First-principles data

(010) GeSi₃C₃Sn surface (Cm), 3.4 Å slab by PBE (remark: doubtful: it includes the strain energy of another functional's geometry) -> surface energy 1.32 J/m2
PtCoO2 (R-3m), (11-20) surface, 8.4 Å film by PBEsol -> surface energy 1.93 J/m2
(112̄0) CaGeSi surface (R3m), 9.8 Å slab by PBE (remark: doubtful: the gap is so narrow that the bands may be crossed or inverted) -> computed band gap 0.12 eV
Sn₂Cd₃Ag₃ (Pmm2), point defect Ga_Sn (12-fold site), 25% Ga doping by PBEsol -> lattice constant b 6.021 Å, mean distance from the doped site to its 12 nearest neighbours 3.013 Å, change in volume per atom -3.497 %
MgZnI4 (P2/m) by r2SCAN+rVV10 (remark: doubtful: it includes the strain energy of another functional's geometry) -> formation energy -1.15 eV/atom
FeScInS4 (Imma) by PBEsol (remark: doubtful: it includes the strain energy of another functional's geometry) -> formation energy -0.92 eV/atom
AlGa₂N₃ (Immm), point defect Ti_Ga, substituted fraction x = 1/10 by PBEsol -> lattice constant a 2.957 Å, lattice constant b 4.177 Å, lattice constant c 8.880 Å, mean distance from the doped site to its 6 nearest neighbours 2.109 Å, change in volume per atom 1.020 %
Zr₂Hf₂SeS₃Te₄, two-dimensional crystal by r2SCAN -> electron affinity 5.04 eV